{"formula": "Pd2GdSi", "sg": "Pnma, orthorhombic", "case": "(010) facet, top layer Pd, then GdSi", "xc": "r2SCAN", "on-site magnetic moment μ of the outermost Gd atoms [μB]": 7.07}
{"formula": "MoSi2-type PdTi2", "sg": "I4/mmm, tetragonal", "case": "(101) facet, top layer Ti, then Pd", "xc": "r2SCAN", "work function [eV]": 3.24}
{"formula": "half-Heusler RhScTe", "case": "(111) facet, top layer a half layer of Te, then Sc, from the bulk band edges", "xc": "r2SCAN", "conduction band minimum below the vacuum level [eV]": 3.65}
{"formula": "CdHgS2", "sg": "Pmn21, orthorhombic", "case": "(010) facet, top layer CdS, then CdS, from the bulk band edges", "xc": "r2SCAN+rVV10", "conduction band minimum below the vacuum level [eV]": 5.45}
{"formula": "Mo2Se3S", "sg": "P3m1, trigonal", "case": "Mo vacancy, Wyck. 1b, frac. coords. 1/3 2/3 0.49", "xc": "r2SCAN+rVV10 with HSE06 band edges", "(0/+1) defect level above the top of the valence band [eV]": 0.15, "(0/+1) defect level below the bottom of the conduction band [eV]": 1.07, "(−1/0) defect level above the top of the valence band [eV]": 0.53, "(−1/0) defect level below the bottom of the conduction band [eV]": 0.68, "(−2/−1) defect level above the top of the valence band [eV]": 1.02, "(−2/−1) defect level below the bottom of the conduction band [eV]": 0.20}
{"formula": "AuCaSi", "sg": "Imm2, orthorhombic", "case": "(011) facet, top layer Au, then Ca", "xc": "r2SCAN", "work function [eV]": 2.75}
{"formula": "SnB4O7", "sg": "Pmn21, orthorhombic", "case": "O vacancy, at (0.14, 0.73, 0.77) on the 4b Wyckoff position", "xc": "HSE06", "remark": "further charges may be stable", "(0/+2) defect level above the top of the valence band [eV]": 2.28, "(0/+2) defect level below the bottom of the conduction band [eV]": 2.52}
{"formula": "C54 TiSi2", "case": "isolated Pt impurity", "xc": "r2SCAN", "remark": "it replaces Ti; with a chemical potential of -1.59 eV for the replaced atom", "heat of solution ΔH_sol from the pure element [eV]": -0.37}
{"formula": "GaCaN", "sg": "P4/nmm, tetragonal", "case": "(100) facet, top layer GaCaN, then GaCaN", "xc": "r2SCAN", "isotropic surface stress f (tensile positive) [N/m]": 0.1}
{"formula": "SrBr2", "sg": "Pnma, orthorhombic", "case": "(001) facet, top layer a half layer of Br, then Sr, a half layer of Br and 2 Br", "xc": "r2SCAN+rVV10", "surface energy per unit area [J/m^2]": 0.30}
{"formula": "beta-Si3N4", "case": "antisite Si on the N sublattice", "xc": "HSE06", "(+1/+2) defect level above the top of the valence band [eV]": 0.22, "(+1/+2) defect level below the bottom of the conduction band [eV]": 5.55, "(−1/+1) defect level above the top of the valence band [eV]": 3.23, "(−1/+1) defect level below the bottom of the conduction band [eV]": 2.54}
{"formula": "CdCu2SiTe2S2", "sg": "Fmm2, orthorhombic", "case": "substitutional Al on the Si site, Δμ at the growth limit of lowest defect ΔHf", "xc": "r2SCAN with HSE06 band edges", "energy of formation for net charge 0 with the electron chemical potential at the VBM [eV]": 0.96, "energy of formation for net charge -1 with the electron chemical potential at the VBM [eV]": 1.01}